First-principles data

## amorphous Si3N4 surface with 4.3 NH2 nm⁻² and 4.3 NH nm⁻², Mo(CO)6 adsorbed on a full inhibitor layer of butyltrihydroxysilane (bound by Si(nBu)(OH)3 + NH2* → SiC4H11O3* + NH3; 3.4 per nm²), cell footprint 1.16 nm², gas pressure set to 10 Pa
transition-state theory on rev-vdW-DF2//r2SCAN+rVV10 results
remark: not checked against measurements; one patch of a glass that a learned potential made; the slab has a lower form; with estimated vibrations
base-10 logarithm of the equilibrium fractional coverage of the intact adsorbate at 250 °C, without reactions: -9.3

## clean Cu(111) surface, RuO4 adsorbed on a full inhibitor layer of iodoethane (bound by EtI → C2H5* + I*; 2.7 per nm²), less one molecule per cell,, cell footprint 1.48 nm², gas pressure set to 10 Pa
transition-state theory on r2SCAN+rVV10 results
remark: not checked against measurements; with estimated vibrations
base-10 logarithm of the equilibrium fractional coverage of the intact adsorbate at 250 °C, without reactions: 0.0

## amorphous Al2O3 with 7.2 OH/nm², (2,4-dimethylpentadienyl)(ethylcyclopentadienyl)ruthenium adsorbed, cell footprint 1.11 nm², gas pressure set to 10 Pa
transition-state theory on HSE06-D3(BJ)//r2SCAN+rVV10 results
remark: not checked against measurements; one patch of a glass that a learned potential made; the slab has a lower form
base-10 logarithm of the equilibrium fractional coverage of the intact adsorbate at 250 °C, without reactions: -2.1

## clean Ru(0001) surface, tricarbonyl(trimethylenemethane)ruthenium adsorbed on a full inhibitor layer of acetic acid (bound by AcOH → C2H3O2* + ½ H2; 7.6 per nm²), less one molecule per cell,, cell footprint 1.57 nm², gas pressure set to 10 Pa
transition-state theory on rev-vdW-DF2//r2SCAN+rVV10 results
remark: not checked against measurements; the inhibitors move aside, over an unknown barrier; with estimated vibrations
base-10 logarithm of the equilibrium fractional coverage of the intact adsorbate at 250 °C, without reactions: -11.4